Q: What does PBE0-D3(BJ)/SMD//B3LYP-D4 with 12 explicit outer waters give for the aqueous redox couple [WO2Cl(OH)2(H2O)]⁻/[WOCl(OH)3(H2O)]⁻, written as [WO2Cl(OH)2(H2O)]⁻ + H⁺ + e⁻ ⇌ [WOCl(OH)3(H2O)]⁻ (remark: the method's mean absolute error on like measurements is 0.19 V)?
A: The standard reduction potential vs. SHE is -0.44 V.

Q: What does ωB97M-V/C-PCM//B3LYP-D4 with no outer waters and a literature proton hydration energy give for the aqueous half-reaction [Ru(HO2)2(H2O)4]²⁺ + e⁻ ⇌ [Ru(HO2)2(H2O)4]⁺ (ligand, in any protonation state: peroxide) (remark: the same calculation in ωB97M-V/SMD missed its lab check; a ligand is largely a radical, so the oxidation state is only formal)?
A: The standard reduction potential vs. SHE is 2.10 V.